Computed values

Within r2SCAN with HSE06 band edges, MoNi3/AlP(001) (remark: this method failed its lab check) is found to have a φBn of 0.82 eV and a φBp of 1.44 eV. B_Ge or B_Si substitutional defect at the PtSi(110)/Si0.5Ge0.5(111) interface (1.25×10¹⁴ per cm²) was studied in r²SCAN (remark: the Fermi level reaches a band edge; an idealized interface; this method failed its lab check), where its ΦBn equals 0.67 eV and its p-type SBH equals -0.08 eV. PdCoO2/GaSb(110) was studied in r2SCAN with HSE06 band edges (remark: this method failed a lab check: a barrier's change between two contacts on one III–V crystal; this method failed a lab check: a barrier's change between two nitrides or other such compounds on Si or Ge), where its φBn equals 0.60 eV and its φBp equals -0.06 eV. Within r2SCAN with HSE06 band edges, Li/ZnSe(001) (remark: this method failed a lab check: a barrier's change between two contacts on one III–V crystal; this method failed a lab check: a barrier's change between two nitrides or other such compounds on Si or Ge) is found to have a φBn of -0.15 eV and a φBp of 2.44 eV. Ti6O(0001) deposited on hexagonal BN(0001) was studied in r2SCAN+rVV10 with HSE06 band edges (remark: this method failed a lab check: a barrier's change between two metals on one substrate), where its φBn equals 2.08 eV and its φBp equals 3.44 eV. TaIr on AlGaN2(0001) was studied in r2SCAN with HSE06 band edges (remark: this method failed its lab check), where its φBn equals 1.65 eV and its φBp equals 2.54 eV. Co2MnSi(111) deposited on rhombohedral Al2O3(0001) was studied in r2SCAN+rVV10 with HSE06 band edges (remark: this method failed a lab check: a barrier's change between two metals on one substrate), where its φBn equals 3.21 eV and its φBp equals 4.98 eV. Within r2SCAN with HSE06 band edges, NbGe2/CdZnTe2(110) (remark: this method failed a lab check: a barrier's change between two contacts on one III–V crystal; this method failed a lab check: a barrier's change between two nitrides or other such compounds on Si or Ge) is found to have a φBn of 0.67 eV and a φBp of 0.81 eV. Zn(0001) deposited on V2O5(001) was studied in r2SCAN+rVV10 with HSE06 band edges (remark: this method failed a lab check: a barrier's change between two metals on one substrate), where its φBn equals 0.30 eV and its φBp equals 2.54 eV. Within r2SCAN with HSE06 band edges, Nb4N5/6H-SiC(000-1) (remark: this method failed its lab check) is found to have a φBn of 1.72 eV and a φBp of 1.19 eV. YTe/4H-SiC(0001) was studied in r2SCAN with HSE06 band edges (remark: this method failed its lab check), where its φBn equals 0.67 eV and its φBp equals 2.47 eV. As in place of Si at the interface of C49-TiSi2(131) on Si(111) (1.3×10¹⁴ per cm²) was studied in r²SCAN (remark: an idealized interface; this method failed its lab check), where its ΦBn equals 0.51 eV and its p-type SBH equals 0.27 eV.